H-capped Si0.5Ge0.5(100)-(2×1) (one H per dimer atom) after uptake of 3.3 HCl per nm², A = 1.23 nm² per surface cell by r2SCAN+rVV10 (remark: a rebuilt layer, which a real surface needn't reach; one random arrangement of the alloy) → mean length of the H-Si bonds formed by added H with Si coordination number 1 1.485 angstrom